Computed values

With B3LYP-D4/C-PCM with no outer waters, we obtain for the dication [In(C₂H₄NO₂)(H₂O)₄]²⁺ in water (octahedral, singlet, ligand bound by 1 O on N and 1 carbonyl O, protonated at amide N; ligand, in any protonation state: acetohydroxamate) a bond length from In to the ligand's O on N of 2.135 Å, a bond length from In to the ligand's carbonyl O of 2.170 Å, a shortest bond length from In to water of 2.205 Å and a longest bond length from In to water of 2.240 Å.
With B3LYP-D4/C-PCM with no outer waters, we obtain for the dication [In(NH₂OH)(OH)(H₂O)₄]²⁺ in water (octahedral, singlet, ligand bound by 1 O on N, protonated at amine N; ligand, in any protonation state: hydroxylamine) a bond length from In to the ligand's O on N of 2.161 Å, a bond length from In to hydroxide of 2.079 Å, a shortest bond length from In to water of 2.233 Å and a longest bond length from In to water of 2.263 Å.